First-principles data

Crystal	Symmetry	System	Method	Result
Co2MoVP4	#187	-	DFT (LDA)	DOS near EF (about ±0.2 eV) 0.431 states/eV per atom
full-Heusler CrCo2Al	-	(111) in-plane biaxial strain of +1.5%	DFT (LDA)	DOS near EF (about ±0.2 eV) 1.076 states/eV per atom; Fermi velocity averaged over the Fermi surface 1.194 10⁵ m/s; spin polarization near the Fermi level 96.26 %; largest atomic spin magnetic moment 1.395 μB